Computed values

compound  symmetry  case  method  remark  surface energy [J m⁻²]
tetragonal BaPt2Al2(100) surface  #129  slab thickness = 4.4 Å  PBEsol+SOC  doubtful: it includes the strain energy of another functional's geometry  0.93